Relaxed structures from a DFT study of interstitial Zn at the As core of the Lomer edge dislocation in GaAs (F-43m)

They can include metastable forms and reference structures, such as a clean host or a free molecule. Learned potentials proposed many of the starting structures, and made any amorphous part.

The defect in the dipole's cell (As280Ga280Zn, charge -1, net moment 1 μB), relaxed in r2SCAN:
561
Lattice="19.9079 -20.1493 -2.0116 19.9108 20.1493 1.9971 0 0 16.0337" pbc="T T T"
Ga 27.489 -0.526 -0.051
Ga 19.97 -17.997 -0.006
As 22.059 -16.56 -0.008
As 18.092 -16.504 -0.005
Ga 24.446 -12.272 -0.01
Ga 20.45 -12.245 -0.009
Ga 16.547 -12.149 -0.007
Ga 12.632 -11.99 -0.006
As 26.515 -10.87 -0.011
As 18.532 -10.76 -0.008
As 22.459 -10.809 -0.011
As 10.617 -10.684 -0.006
As 14.638 -10.687 -0.007
Ga 8.638 -6.684 -0.005
Ga 12.597 -6.682 -0.007
Ga 16.491 -6.571 -0.008
Ga 20.356 -6.478 -0.012
Ga 24.387 -6.441 -0.017
Zn 28.46 -6.374 0.002
Ga 32.638 -6.399 -0.024
As 10.616 -5.367 -0.005
As 6.736 -5.231 -0.005
As 14.498 -5.229 -0.007
As 18.34 -5.04 -0.009
As 22.294 -5.028 -0.01
As 26.346 -4.969 -0.016
As 30.591 -4.957 0.014
As 34.756 -4.984 -0.007
Ga 9.398 -1.243 -0.006
Ga 11.829 -1.241 -0.005
Ga 5.57 -0.822 -0.003
Ga 15.652 -0.82 -0.009
Ga 1.571 -0.739 -0.003
Ga 19.639 -0.736 -0.013
Ga 23.626 -0.689 -0.019
Ga 37.372 -0.691 -0.016
Ga 33.316 -0.628 0
Ga 30.159 -1.696 0.45
Ga 26.061 -3.512 1.939
As 27.904 -1.897 1.942
As 19.588 -19.397 2.001
Ga 18.304 -15.091 2
Ga 22.27 -15.136 1.996
As 20.338 -13.669 1.996
As 24.353 -13.731 1.993
As 16.477 -13.527 1.998
Ga 18.532 -9.365 1.996
Ga 22.467 -9.358 1.991
Ga 26.528 -9.381 2.005
Ga 30.503 -9.391 2.007
Ga 10.619 -9.341 1.998
Ga 14.627 -9.341 1.997
As 8.611 -8.025 2
As 12.625 -8.024 1.998
As 16.576 -7.94 1.997
As 20.469 -7.903 1.993
As 24.471 -7.925 1.983
As 28.515 -7.881 1.973
Ga 10.616 -4.034 1.999
Ga 6.857 -3.871 2
Ga 14.376 -3.868 1.998
Ga 18.127 -3.627 1.995
Ga 22.058 -3.594 1.988
Ga 30.933 -3.536 2.049
Ga 35.024 -3.542 2
As 8.796 -2.516 2
As 12.434 -2.515 1.999
As 5.146 -2.213 2.002
As 16.087 -2.21 1.996
As 19.995 -2.138 1.993
As 23.945 -2.094 1.991
As 37.115 -2.109 1.994
As 33.102 -2.036 2.032
Ga 8.191 1.915 2.002
Ga 13.034 1.915 1.998
Ga 4.07 2.103 2.004
Ga 17.153 2.106 1.997
Ga 21.155 2.159 1.997
Ga 35.949 2.217 1.994
Ga 25.065 2.255 2.011
Ga 28.785 2.663 1.989
Ga 32.256 2.662 1.995
As 10.613 3.115 2.001
As 6.25 3.473 2.002
As 14.974 3.474 1.999
As 19.069 3.594 1.997
As 23.019 3.668 1.997
As 26.763 3.926 1.992
As 34.281 3.919 1.994
As 30.521 4.261 1.991
Ga 8.601 7.736 2.001
Ga 12.622 7.731 2
Ga 16.703 7.869 1.998
Ga 20.695 7.905 1.996
Ga 24.597 8.001 1.993
Ga 28.513 8.159 1.991
As 10.616 9.257 2.001
As 14.631 9.266 2
As 18.686 9.338 1.997
As 22.612 9.39 1.994
As 26.507 9.461 1.993
Ga 24.657 13.576 1.993
Ga 16.801 13.67 1.995
Ga 20.798 13.665 1.995
As 18.859 15.118 1.999
As 22.807 15.107 1.996
Ga 19.969 -17.998 4.005
As 22.058 -16.561 4.001
As 18.092 -16.505 4.006
Ga 24.438 -12.282 4.002
Ga 20.448 -12.246 4
Ga 16.546 -12.149 4.003
Ga 12.632 -11.99 4.002
As 26.509 -10.886 4.001
As 18.532 -10.76 4.001
As 22.458 -10.809 3.996
As 10.618 -10.683 4.003
As 14.637 -10.687 4.002
Ga 8.639 -6.683 4.004
Ga 12.599 -6.681 4.002
Ga 16.496 -6.57 4.002
Ga 20.366 -6.479 3.997
Ga 24.386 -6.464 3.984
Ga 28.462 -6.416 3.964
Ga 32.626 -6.42 4.018
As 10.618 -5.367 4.003
As 6.736 -5.231 4.005
As 14.502 -5.229 4.002
As 18.348 -5.04 3.998
As 22.309 -5.026 3.991
As 26.353 -4.96 3.962
As 34.738 -4.991 4.001
As 30.577 -4.93 4.047
Ga 9.401 -1.242 4.004
Ga 11.832 -1.24 4.005
Ga 5.57 -0.822 4.008
Ga 15.661 -0.82 4.002
Ga 1.571 -0.739 4.012
Ga 19.66 -0.737 4.001
Ga 23.676 -0.687 4
Ga 37.37 -0.694 4.005
Ga 27.701 -0.574 3.975
Ga 33.325 -0.614 4.024
As 7.761 0.532 4.006
As 13.47 0.534 4.002
As 3.698 0.699 4.009
As 17.53 0.702 4
As 21.546 0.759 4
As 35.484 0.834 4.007
As 25.543 0.862 4.009
As 29.27 1.321 3.99
As 31.773 1.303 3.987
Ga 10.613 4.644 4.006
Ga 6.41 4.918 4.007
Ga 14.818 4.917 4.003
Ga 18.868 5.015 4.003
Ga 22.828 5.071 4.005
Ga 26.677 5.297 3.997
Ga 34.374 5.294 3.997
Ga 30.525 5.562 3.995
As 8.583 6.223 4.005
As 12.646 6.221 4.004
As 16.785 6.416 4.003
As 20.796 6.487 4.003
As 24.663 6.625 3.998
As 28.517 6.826 3.996
As 32.535 6.824 3.995
Ga 14.646 10.753 4.007
Ga 18.694 10.78 4.003
Ga 22.619 10.782 3.999
Ga 26.521 10.807 3.997
As 16.692 12.215 4.005
As 20.682 12.244 4.001
As 24.572 12.208 3.998
As 12.645 12.262 4.006
Ga 19.098 16.546 4.003
Ga 23.021 16.519 4
As 21.15 18.006 4.002
As 19.567 -19.404 6.006
Ga 18.303 -15.091 6.008
Ga 22.266 -15.139 6.006
As 20.337 -13.669 6.005
As 24.35 -13.737 6.005
As 16.475 -13.529 6.006
Ga 18.531 -9.365 6.005
Ga 22.461 -9.363 5.999
Ga 26.505 -9.391 6.001
Ga 30.522 -9.401 6.002
Ga 10.619 -9.34 6.007
Ga 14.627 -9.342 6.007
As 8.612 -8.024 6.009
As 12.626 -8.023 6.007
As 16.576 -7.94 6.006
As 20.469 -7.903 6.003
As 24.465 -7.924 5.995
As 28.511 -7.868 6.004
Ga 10.617 -4.034 6.007
Ga 6.85 -3.869 6.009
Ga 14.386 -3.867 6.006
Ga 18.155 -3.627 6.002
Ga 22.124 -3.597 5.996
Ga 26.218 -3.527 5.978
Ga 34.854 -3.53 6.001
Ga 30.538 -3.367 5.996
As 8.793 -2.516 6.008
As 12.439 -2.516 6.008
As 5.13 -2.216 6.01
As 16.105 -2.214 6.004
As 20.039 -2.146 6
As 24.048 -2.115 5.994
As 37.014 -2.118 6.001
As 28.205 -2.013 5.959
As 32.856 -2.028 6.006
Ga 8.191 1.913 6.011
Ga 13.04 1.913 6.008
Ga 4.068 2.102 6.014
Ga 17.163 2.103 6.006
Ga 21.17 2.154 6.007
Ga 25.091 2.228 6.013
Ga 35.949 2.215 6.011
Ga 28.791 2.664 5.992
Ga 32.258 2.656 5.987
As 10.615 3.112 6.009
As 6.25 3.471 6.01
As 14.98 3.472 6.007
As 19.08 3.59 6.006
As 23.04 3.655 6.008
As 26.767 3.923 6
As 34.28 3.917 5.999
As 30.527 4.259 5.997
Ga 8.601 7.726 6.013
Ga 12.63 7.721 6.014
Ga 16.707 7.867 6.009
Ga 20.696 7.906 6.007
Ga 24.599 8.002 6.002
Ga 28.515 8.16 6.001
As 10.622 9.24 6.013
As 14.633 9.263 6.012
As 18.687 9.338 6.008
As 22.613 9.39 6.003
As 26.508 9.462 6.002
Ga 24.656 13.577 6.003
Ga 16.792 13.667 6.015
Ga 20.793 13.666 6.007
As 18.851 15.117 6.006
As 22.804 15.107 6.004
Ga 19.96 -18.003 8.009
As 22.051 -16.566 8.008
As 18.083 -16.51 8.009
Ga 24.437 -12.28 8.007
Ga 16.545 -12.15 8.01
Ga 20.448 -12.246 8.008
Ga 12.631 -11.992 8.012
As 26.512 -10.879 8.007
As 18.531 -10.76 8.009
As 22.457 -10.809 8.005
As 10.618 -10.683 8.012
As 14.637 -10.688 8.011
Ga 8.637 -6.681 8.013
Ga 12.599 -6.68 8.011
Ga 16.498 -6.569 8.009
Ga 20.369 -6.477 8.006
Ga 24.381 -6.468 8.002
Ga 28.465 -6.378 8.007
Ga 32.582 -6.376 8.012
As 10.617 -5.366 8.012
As 6.732 -5.23 8.013
As 14.503 -5.229 8.011
As 18.353 -5.04 8.007
As 22.316 -5.026 8.004
As 26.354 -4.97 7.997
As 34.702 -4.977 8.009
As 30.523 -4.846 8.017
Ga 9.401 -1.242 8.012
Ga 11.834 -1.24 8.012
Ga 5.561 -0.824 8.015
Ga 15.672 -0.822 8.008
Ga 1.553 -0.743 8.017
Ga 19.684 -0.742 8.006
Ga 23.722 -0.702 8.002
Ga 37.337 -0.7 8.006
Ga 27.813 -0.638 7.987
Ga 33.244 -0.63 8.013
As 7.756 0.529 8.013
As 13.477 0.53 8.01
As 3.687 0.695 8.016
As 17.546 0.697 8.007
As 21.576 0.747 8.004
As 25.61 0.821 7.999
As 35.443 0.817 8.006
As 29.279 1.33 8.002
As 31.769 1.329 8.002
Ga 10.614 4.638 8.015
Ga 6.408 4.913 8.016
Ga 14.823 4.912 8.013
Ga 18.873 5.013 8.01
Ga 22.835 5.065 8.009
Ga 26.682 5.297 8.002
Ga 34.371 5.292 8.003
Ga 30.528 5.559 8.002
As 8.583 6.217 8.015
As 12.649 6.215 8.015
As 16.788 6.414 8.012
As 20.802 6.484 8.009
As 24.666 6.624 8.005
As 28.521 6.825 8.004
As 32.535 6.825 8.004
Ga 14.652 10.742 8.024
Ga 18.693 10.781 8.013
Ga 22.619 10.783 8.008
Ga 26.522 10.807 8.006
As 16.689 12.212 8.019
As 20.681 12.244 8.011
As 24.572 12.209 8.007
As 12.651 12.252 8.034
Ga 19.03 16.55 8.01
Ga 22.994 16.521 8.009
As 21.11 18.001 8.009
As 19.571 -19.402 10.014
Ga 18.302 -15.093 10.011
Ga 22.266 -15.14 10.01
As 20.336 -13.671 10.011
As 24.349 -13.737 10.009
As 16.476 -13.528 10.015
Ga 18.531 -9.365 10.013
Ga 22.46 -9.364 10.01
Ga 26.505 -9.389 10.013
Ga 30.519 -9.396 10.014
Ga 10.618 -9.34 10.016
Ga 14.627 -9.341 10.014
As 8.61 -8.024 10.017
As 12.625 -8.023 10.015
As 16.577 -7.939 10.013
As 20.469 -7.902 10.011
As 24.464 -7.925 10.009
As 28.511 -7.864 10.012
Ga 10.616 -4.033 10.016
Ga 6.848 -3.869 10.017
Ga 14.386 -3.866 10.015
Ga 18.157 -3.627 10.012
Ga 22.126 -3.597 10.011
Ga 26.217 -3.531 10.015
Ga 34.839 -3.524 10.016
Ga 30.519 -3.37 10.038
As 8.792 -2.516 10.015
As 12.439 -2.516 10.016
As 5.127 -2.216 10.019
As 16.106 -2.214 10.013
As 20.041 -2.147 10.011
As 24.051 -2.116 10.01
As 37.004 -2.119 10.01
As 28.21 -2.023 10.01
As 32.838 -2.028 10.019
Ga 8.188 1.91 10.018
Ga 13.042 1.911 10.014
Ga 4.063 2.099 10.02
Ga 17.167 2.1 10.011
Ga 21.177 2.15 10.005
Ga 25.111 2.211 9.998
Ga 35.936 2.207 10.007
Ga 28.789 2.664 10.01
Ga 32.257 2.664 10.01
As 10.615 3.108 10.016
As 6.246 3.467 10.018
As 14.984 3.467 10.014
As 19.085 3.586 10.01
As 23.052 3.645 10.004
As 26.768 3.924 10.005
As 34.28 3.92 10.008
As 30.524 4.262 10.009
Ga 8.6 7.724 10.019
Ga 12.628 7.722 10.018
Ga 16.707 7.864 10.019
Ga 20.694 7.908 10.009
Ga 24.6 8.002 10.008
Ga 28.517 8.159 10.008
As 10.616 9.248 10.02
As 14.633 9.259 10.026
As 18.685 9.338 10.015
As 22.613 9.39 10.011
As 26.51 9.461 10.01
Ga 24.65 13.579 10.011
Ga 16.771 13.678 10.018
Ga 20.781 13.67 10.014
As 18.833 15.12 10.015
As 22.794 15.108 10.013
Ga 19.968 -17.998 12.015
As 22.057 -16.561 12.016
As 18.091 -16.505 12.016
Ga 24.437 -12.281 12.012
Ga 20.447 -12.247 12.015
Ga 16.546 -12.15 12.018
Ga 12.632 -11.99 12.019
As 26.509 -10.885 12.013
As 18.531 -10.761 12.017
As 22.457 -10.81 12.015
As 10.617 -10.684 12.019
As 14.637 -10.688 12.018
Ga 8.636 -6.682 12.021
Ga 12.598 -6.68 12.019
Ga 16.496 -6.569 12.018
Ga 20.366 -6.478 12.016
Ga 24.381 -6.468 12.02
Ga 28.464 -6.403 12.048
Ga 32.578 -6.372 12.03
As 10.616 -5.367 12.02
As 6.731 -5.231 12.02
As 14.502 -5.229 12.018
As 18.349 -5.04 12.016
As 22.311 -5.027 12.017
As 26.351 -4.973 12.024
As 34.707 -4.98 12.019
Ga 9.399 -1.242 12.019
Ga 11.832 -1.24 12.019
Ga 5.562 -0.823 12.022
Ga 15.666 -0.822 12.016
Ga 1.556 -0.742 12.023
Ga 19.672 -0.74 12.014
Ga 23.698 -0.692 12.01
Ga 37.343 -0.698 12.011
Ga 27.773 -0.625 12.021
Ga 33.265 -0.621 12.014
As 7.756 0.529 12.022
As 13.473 0.532 12.019
As 3.689 0.696 12.024
As 17.538 0.699 12.015
As 21.56 0.754 12.01
As 25.582 0.837 12.003
As 35.453 0.823 12.012
As 29.271 1.324 12.014
As 31.765 1.323 12.014
Ga 10.613 4.637 12.019
Ga 6.407 4.913 12.021
Ga 14.82 4.911 12.016
Ga 18.871 5.01 12.012
Ga 22.825 5.074 11.995
Ga 26.681 5.298 12.009
Ga 34.373 5.292 12.013
Ga 30.526 5.557 12.016
As 8.582 6.216 12.021
As 12.647 6.214 12.019
As 16.788 6.409 12.018
As 20.795 6.488 12.008
As 24.664 6.624 12.01
As 28.52 6.825 12.013
As 32.534 6.822 12.014
Ga 14.638 10.76 12.024
Ga 18.688 10.783 12.019
Ga 22.615 10.784 12.014
Ga 26.52 10.807 12.014
As 16.681 12.219 12.022
As 20.676 12.246 12.017
As 24.569 12.209 12.014
As 12.629 12.281 12.03
Ga 22.989 16.521 12.017
Ga 19.022 16.551 12.02
As 21.104 18 12.018
As 30.518 -4.844 12.055
As 19.588 -19.396 14.021
Ga 18.303 -15.091 14.021
Ga 22.269 -15.136 14.02
As 20.337 -13.67 14.021
As 24.353 -13.732 14.02
As 16.476 -13.528 14.023
Ga 18.531 -9.365 14.02
Ga 22.466 -9.36 14.018
Ga 26.532 -9.377 14.007
Ga 30.496 -9.386 14.008
Ga 10.618 -9.341 14.023
Ga 14.627 -9.341 14.022
As 8.61 -8.025 14.024
As 12.624 -8.024 14.022
As 16.576 -7.94 14.021
As 20.468 -7.904 14.019
As 24.469 -7.927 14.022
As 28.513 -7.868 14.045
Ga 10.614 -4.034 14.024
Ga 6.849 -3.87 14.025
Ga 14.38 -3.868 14.023
Ga 18.142 -3.627 14.02
Ga 22.097 -3.596 14.022
Ga 26.15 -3.524 14.042
Ga 34.887 -3.529 14.023
As 8.791 -2.516 14.023
As 12.435 -2.515 14.024
As 5.132 -2.215 14.027
As 16.095 -2.212 14.022
As 20.019 -2.142 14.02
As 24.003 -2.1 14.016
As 37.032 -2.114 14.018
As 28.124 -2.005 14.035
As 32.905 -2.022 14.02
Ga 8.19 1.913 14.025
Ga 13.034 1.914 14.022
Ga 4.067 2.102 14.027
Ga 17.153 2.104 14.017
Ga 21.155 2.157 14.01
Ga 35.948 2.214 14.014
Ga 25.05 2.267 13.965
Ga 28.781 2.659 14.022
Ga 32.258 2.658 14.018
As 10.612 3.112 14.025
As 6.249 3.471 14.026
As 14.974 3.472 14.022
As 19.07 3.592 14.019
As 23.011 3.676 14
As 26.761 3.925 14.011
As 34.281 3.918 14.017
As 30.52 4.254 14.023
Ga 8.6 7.726 14.023
Ga 12.626 7.721 14.021
Ga 16.706 7.864 14.019
Ga 20.696 7.904 14.016
Ga 24.597 8 14.015
Ga 28.513 8.159 14.017
As 10.619 9.243 14.025
As 14.632 9.259 14.02
As 18.686 9.336 14.02
As 22.612 9.389 14.017
As 26.507 9.461 14.017
Ga 24.65 13.578 14.018
Ga 16.773 13.677 14.027
Ga 20.782 13.669 14.022
As 18.835 15.12 14.024
As 22.795 15.107 14.021
Ga 30.623 -3.382 14.115
As 7.759 0.532 16.031
As 13.464 0.535 16.027
As 3.698 0.699 16.032
As 17.518 0.705 16.024
As 21.519 0.765 16.02
As 35.481 0.834 16.021
As 25.432 0.928 15.987
As 29.242 1.302 16.026
As 31.773 1.316 16.028
Ga 10.611 4.643 16.029
Ga 6.41 4.918 16.03
Ga 14.816 4.916 16.027
Ga 18.866 5.015 16.024
Ga 22.827 5.073 16.019
Ga 26.674 5.295 16.018
Ga 34.372 5.292 16.021
Ga 30.526 5.562 16.022
As 8.583 6.223 16.031
As 12.645 6.221 16.03
As 16.783 6.416 16.027
As 20.794 6.487 16.023
As 24.662 6.626 16.021
As 28.515 6.824 16.021
As 32.535 6.824 16.02
Ga 14.647 10.748 16.021
Ga 18.694 10.779 16.024
Ga 22.618 10.781 16.022
Ga 26.52 10.806 16.021
As 16.691 12.212 16.026
As 20.682 12.243 16.024
As 24.571 12.208 16.022
As 12.647 12.253 16.023
Ga 22.998 16.52 16.025
Ga 19.043 16.55 16.029
As 21.117 18.003 16.026
